Computed values

## Pt₈Zr₄S₁₂AsSe₁₁ (P3m1)
rev-vdW-DF2 results
DOS near EF (about ±0.4 eV): 0.161 states/eV per atom